* Ge3Si3N8 in No. 174, -1.2% (0001) biaxial strain: GGA-PBEsol E(ε) − E(0) 4.770 meV atom⁻¹, average in-plane stress (tensile positive) -5.655 GPa
* SnTi2O6 in No. 5, +0.5% (001) biaxial strain: PET-MAD-S 1.6 (machine-learned potential) volume 19 Å³ per atom
* 1T-NiTe2 in P-3m1: DFT-LDA DOS within ~0.2 eV of E_F 0.534 states/eV per atom, Fermi velocity averaged over the Fermi surface 6.097 10⁵ m/s
* wurtzite AlAs, +2.4% (10-10) biaxial strain: PET-OMat-S (machine-learned potential) E(ε) − E(0) 11.79 meV atom⁻¹, average in-plane stress (tensile positive) 3.270 GPa
* Cs2OsCl3Br3 in No. 42: MACE-MPA-0 (machine-learned potential) volume 36 Å³ per atom
* SnSiO4 in P2: HSE06@PBE calculated lowest direct band-gap energy E_dir 4.116 eV
* MgCdS2 in No. 166: GGA-PBE lowest zone-centre optic mode frequency (negative when imaginary) 106.7 cm⁻¹, mean clamped-ion dielectric constant 6.885, long-wavelength index of refraction (isotropic average) 2.624
* CdZn2Ga2O6 in No. 160: r²SCAN calculated lowest direct band-gap energy E_dir 0.704 eV
* NaCrMo2O8 in No. 15: r²SCAN largest local magnetic moment (spin contribution) 2.810 μB
* TlCu2TaS4 in Ama2, -1.2% biaxial strain in the (001) plane: GGA-PBEsol direction-averaged hole mass m_h (harmonic mean) 1.010 m₀, E(ε) − E(0) 1.155 meV atom⁻¹, average in-plane stress (tensile positive) -0.582 GPa
* SnSi3O8 in No. 5: rigid-ion Morse (force field) lowest zone-centre optic mode frequency (negative when imaginary) 87.48 cm⁻¹
* Mo2S3Se, 2D form: r²SCAN (remark: doubtful) EA 4.1 eV
* CsYGa4H4 in No. 10: PET-OMat-S (machine-learned potential) G_VRH 23.39 GPa, polycrystalline Young's modulus (Hill) 58.06 GPa
* La2ZnSnO6 in P4/mmm: GGA-PBEsol calculated band-gap energy 0.9 eV
* MnRh in No. 221: MS2 net magnetic moment μ 2.0 μ_B/atom
* Mg3ZnCd2S3Se3 in No. 8, +1.5% [010] uniaxial strain: HSE06@PBE calculated band-gap energy 2.6 eV